DFT results

1. BaCrSe3 (Pm-3m): r2SCAN (remark: not the ground state) c44 15.79 GPa, highest spin magnetic moment among all atomic sites 3.005 Bohr magnetons, Poisson's ratio (Hill) 0.345, aggregate compressional wave velocity V_P 3.904 km s⁻¹, transverse wave speed c_T in a polycrystalline solid 1.900 km s⁻¹, θ_D from the mean sound velocity 216.7 K
2. Cd3ZnSe2Te2 (R3m): PET-OMat-S (machine-learned potential) c44 13.39 GPa, Poisson's ratio (Hill) 0.331, aggregate compressional wave velocity V_P 3.362 km s⁻¹, transverse wave speed c_T in a polycrystalline solid 1.692 km s⁻¹, θ_D from the mean sound velocity 179.1 K
3. Sn4CGe3 (P3m1): GFN1-xTB (tight binding) c44 12.42 GPa, Poisson's ratio (Hill) 0.442, theoretical Vickers hardness (H_v, empirical model) 1.274 GPa, aggregate compressional wave velocity V_P 3.653 km s⁻¹, transverse wave speed c_T in a polycrystalline solid 1.177 km s⁻¹, θ_D from the mean sound velocity 138.3 K
4. WPt5 (P4/mmm), in the unit cell of CrPt5: PBEsol c44 131.0 GPa, Poisson's ratio (Hill) 0.354, aggregate compressional wave velocity V_P 4.902 km s⁻¹, transverse wave speed c_T in a polycrystalline solid 2.328 km s⁻¹, θ_D from the mean sound velocity 320.8 K
5. NaAlSe2 (I4/mcm): PET-MAD-S 1.6 (machine-learned potential) c44 16.62 GPa, Poisson's ratio (Hill) 0.302
6. NbCo2NiSi5 (P3m1): MACE-MPA-0 (machine-learned potential) c44 58.09 GPa, Poisson's ratio (Hill) 0.342, aggregate compressional wave velocity V_P 6.869 km s⁻¹, transverse wave speed c_T in a polycrystalline solid 3.362 km s⁻¹, θ_D from the mean sound velocity 467.6 K
7. Cd4S2SeTe (P3m1): PET-MAD-S 1.6 (machine-learned potential) c44 13.44 GPa, Poisson's ratio (Hill) 0.358, aggregate compressional wave velocity V_P 3.682 km s⁻¹, transverse wave speed c_T in a polycrystalline solid 1.733 km s⁻¹, θ_D from the mean sound velocity 190.2 K
8. Y5Zr3N8 (R-3m): PET-MAD-S 1.6 (machine-learned potential) c44 145.6 GPa, Poisson's ratio (Hill) 0.184, aggregate compressional wave velocity V_P 7.564 km s⁻¹, transverse wave speed c_T in a polycrystalline solid 4.709 km s⁻¹, θ_D from the mean sound velocity 647.3 K
9. MgAg2MoSe4 (I-4): PET-OMat-S (machine-learned potential) (remark: not the ground state) c44 18.45 GPa, Poisson's ratio (Hill) 0.374, aggregate compressional wave velocity V_P 3.651 km s⁻¹, transverse wave speed c_T in a polycrystalline solid 1.640 km s⁻¹, θ_D from the mean sound velocity 183.8 K
10. CaCo2Sn2 (I4/mmm): PET-OMat-S (machine-learned potential) c44 25.66 GPa, Poisson's ratio (Hill) 0.329, aggregate compressional wave velocity V_P 4.136 km s⁻¹, transverse wave speed c_T in a polycrystalline solid 2.087 km s⁻¹, θ_D from the mean sound velocity 255.2 K
11. In2TeSe (P3m1): PET-OMat-S+D3(BJ) (machine-learned potential) c44 11.51 GPa, Poisson's ratio (Hill) 0.279
12. Y6Al3O2 (I4/mmm): SevenNet-l3i5 (machine-learned potential) c44 9.79 GPa, Poisson's ratio (Hill) 0.376, aggregate compressional wave velocity V_P 4.956 km s⁻¹, transverse wave speed c_T in a polycrystalline solid 2.212 km s⁻¹, θ_D from the mean sound velocity 258.6 K
13. La2PdNiBi2 (P-6m2): PET-OMat-S (machine-learned potential) c44 30.91 GPa, Poisson's ratio (Hill) 0.355, aggregate compressional wave velocity V_P 3.277 km s⁻¹, transverse wave speed c_T in a polycrystalline solid 1.552 km s⁻¹, θ_D from the mean sound velocity 175.2 K
14. Cu2CoAl3 (P4/mmm): PET-OMat-S (machine-learned potential) c44 97.39 GPa, Poisson's ratio (Hill) 0.331
15. Mg3Zn4Si2 (P-62m): PET-OMAD-S (machine-learned potential) c44 23.23 GPa, Poisson's ratio (Hill) 0.344, aggregate compressional wave velocity V_P 4.895 km s⁻¹, transverse wave speed c_T in a polycrystalline solid 2.387 km s⁻¹, θ_D from the mean sound velocity 313.9 K
16. MgMoF6 (P-31c): CHGNet 0.3.0 (machine-learned potential) c44 37.00 GPa, Poisson's ratio (Hill) 0.177, aggregate compressional wave velocity V_P 3.862 km s⁻¹, transverse wave speed c_T in a polycrystalline solid 2.418 km s⁻¹, θ_D from the mean sound velocity 330.2 K
17. GaAl3N4 (R3m): PET-OMat-S (machine-learned potential) c44 103.1 GPa, Poisson's ratio (Hill) 0.235, theoretical Vickers hardness (H_v, empirical model) 18.03 GPa, aggregate compressional wave velocity V_P 9.366 km s⁻¹, transverse wave speed c_T in a polycrystalline solid 5.514 km s⁻¹, θ_D from the mean sound velocity 819.9 K
18. Ta4V2FeCo (P4/mmm): SevenNet-0 (machine-learned potential) c44 45.06 GPa, Poisson's ratio (Hill) 0.404, aggregate compressional wave velocity V_P 4.844 km s⁻¹, transverse wave speed c_T in a polycrystalline solid 1.946 km s⁻¹, θ_D from the mean sound velocity 266.3 K
19. NiLi8 (I4/mmm): PET-OMat-S (machine-learned potential) c44 12.12 GPa, Poisson's ratio (Hill) 0.310, aggregate compressional wave velocity V_P 4.860 km s⁻¹, transverse wave speed c_T in a polycrystalline solid 2.550 km s⁻¹, θ_D from the mean sound velocity 331.7 K
20. CsSnBiBr6 (P312): PET-OMat-S (machine-learned potential) c44 3.49 GPa, Poisson's ratio (Hill) 0.358, aggregate compressional wave velocity V_P 1.792 km s⁻¹, transverse wave speed c_T in a polycrystalline solid 0.843 km s⁻¹, θ_D from the mean sound velocity 78.87 K
21. TlRhSe2 (R-3m), in the unit cell of KRhSe2: PET-OMat-S (machine-learned potential) c44 20.05 GPa, Poisson's ratio (Hill) 0.281, aggregate compressional wave velocity V_P 2.970 km s⁻¹, transverse wave speed c_T in a polycrystalline solid 1.640 km s⁻¹, θ_D from the mean sound velocity 190.2 K
22. Zn2SeTe (P3m1): Stillinger-Weber (force field) c44 25.94 GPa, Poisson's ratio (Hill) 0.318, aggregate compressional wave velocity V_P 4.636 km s⁻¹, transverse wave speed c_T in a polycrystalline solid 2.393 km s⁻¹, θ_D from the mean sound velocity 270.6 K
23. Ti4CuAl (P4/mmm): MACE-MPA-0 (machine-learned potential) c44 86.71 GPa, Poisson's ratio (Hill) 0.336, aggregate compressional wave velocity V_P 6.229 km s⁻¹, transverse wave speed c_T in a polycrystalline solid 3.097 km s⁻¹, θ_D from the mean sound velocity 410.4 K
24. LiTiCoSn (F-43m): PBEsol c44 86.24 GPa, Poisson's ratio (Hill) 0.258, aggregate compressional wave velocity V_P 5.801 km s⁻¹, transverse wave speed c_T in a polycrystalline solid 3.312 km s⁻¹, θ_D from the mean sound velocity 457.9 K